| Crystal | Case | Functional | Remark | Result |
|---|---|---|---|---|
| a-In–Ga–Zn–O with cation ratio In:Ga:Zn = 3:1:2 | O atom (bonded to 3 In and 1 Zn; 3.22 Å from the defect) at interstitial H (charge -1; as a hydroxyl; nearest metals Zn at 2.4 Å, Zn at 2.4 Å, Zn at 2.6 Å, In at 2.6 Å and In at 2.7 Å) | LAK on r2SCAN geometries | such values missed their lab check; a learned potential made the glass; it may ionize in a larger cell; metals trap two of the electrons, and in HSE06 such forms are almost never as stable as charge +1 | ¹⁷O quadrupole coupling constant (C_Q) 2.03 MHz |
| low-density non-crystalline InGaZnO4 (mass density 5.53 g/cm³) | O atom (bonded to 1 In, 1 Ga and 1 Zn at 1.85 to 2.10 Å), quenched sample no. 5, free of defects | r²SCAN | such values missed their lab check; a learned potential made the glass | ¹⁷O quadrupole coupling constant (C_Q) 6.83 MHz; electric-field-gradient (EFG) asymmetry η 0.48 |
| a-In–Ga–Zn–O with cation ratio In:Ga:Zn = 4:1:1 | O atom (bonded to 4 In; to 3 In without the defect; 3.07 Å from the defect) at an O vacancy holding two H (charge 0; as two H on metals; the missing O was bonded to 2 In, 1 Ga and 1 Zn; nearest metals Ga at 2.0 Å, In at 2.4 Å, Zn at 2.4 Å, In at 2.5 Å and In at 3.2 Å) | r²SCAN | such values missed their lab check; a learned potential made the glass | ¹⁷O quadrupole coupling constant (C_Q) 5.36 MHz; electric-field-gradient (EFG) asymmetry η 0.48 |
| a-In–Ga–Zn–O with cation ratio In:Ga:Zn = 1:1:2 | O atom (bonded to 2 In and 2 Zn; 3.24 Å from the defect) at an O vacancy (charge +2; the missing O was bonded to 2 In and 2 Zn; nearest metals In at 2.0 Å, Zn at 2.4 Å, In at 2.5 Å, Zn at 3.2 Å and Zn at 3.3 Å) | r²SCAN | such values missed their lab check; a learned potential made the glass; includes a lasting rearrangement of the glass; the sign means little, as η is near 1 | ¹⁷O quadrupole coupling constant (C_Q) -1.68 MHz; electric-field-gradient (EFG) asymmetry η 0.92 |
| a-In–Ga–Zn–O with cation ratio In:Ga:Zn = 2:1:1 | O atom (bonded to 1 In, 1 Ga and 1 Zn at 1.94 to 2.10 Å), quenched sample no. 1, free of defects | HSE06 on r2SCAN geometries | such values missed their lab check; a learned potential made the glass | ¹⁷O quadrupole coupling constant (C_Q) -2.60 MHz |
| non-crystalline In-Zn oxide of metal composition In:Zn = 5:1 | O atom (bonded to 4 In at 2.07 to 2.28 Å), quenched sample no. 2, free of defects | r²SCAN | such values missed their lab check; a learned potential made the glass | ¹⁷O quadrupole coupling constant (C_Q) 3.86 MHz; electric-field-gradient (EFG) asymmetry η 0.48 |
| amorphous Ga2O3 (a-Ga2O3) | O atom (bonded to 3 Ga; to 2 Ga without the defect; 2.49 Å from the defect) at interstitial H (charge -1; as H on metal; nearest metals Ga at 1.6 Å, Ga at 2.3 Å, Ga at 2.6 Å, Ga at 2.7 Å and Ga at 3.1 Å) | HSE06 on r2SCAN geometries | such values missed their lab check; a learned potential made the glass; usually not the lowest form at this charge; includes a lasting rearrangement of the glass; the sign means little, as η is near 1 | ¹⁷O quadrupole coupling constant (C_Q) 5.40 MHz |
| amorphous In-Ga-Zn oxide (In:Ga:Zn = 10:1:1) | O atom (bonded to 4 In; 3.33 Å from the defect) at an O vacancy (charge +2; the missing O was bonded to 3 In; nearest metals In at 2.1 Å, In at 2.3 Å, In at 2.5 Å, In at 2.9 Å and In at 3.4 Å) | LAK on r2SCAN geometries | such values missed their lab check; a learned potential made the glass | ¹⁷O quadrupole coupling constant (C_Q) 3.02 MHz |
| a-In–Ga–Zn–O with cation ratio In:Ga:Zn = 3:1:1 | O atom (bonded to 3 In and 1 Zn; 3.87 Å from the defect) at an O vacancy holding two H (charge +2; as one H on metal and a hydroxyl; the missing O was bonded to 1 In and 3 Zn; nearest metals In at 2.0 Å, Zn at 2.1 Å, Zn at 2.3 Å, Zn at 2.8 Å and Zn at 3.1 Å) | HSE06 on r2SCAN geometries | such values missed their lab check; a learned potential made the glass | ¹⁷O quadrupole coupling constant (C_Q) -3.02 MHz |
| non-crystalline In-Ga oxide of metal composition In:Ga = 1:5 | O atom (bonded to 2 In and 1 Ga at 1.80 to 2.13 Å), quenched sample no. 2, free of defects | r²SCAN | such values missed their lab check; a learned potential made the glass | ¹⁷O quadrupole coupling constant (C_Q) 5.88 MHz; electric-field-gradient (EFG) asymmetry η 0.69 |
| amorphous In2O3 | O atom (bonded to 4 In at 2.13 to 2.28 Å), defect-free, quenched sample 2 | LAK on r2SCAN geometries | such values missed their lab check; a learned potential made the glass | ¹⁷O quadrupole coupling constant (C_Q) -1.51 MHz |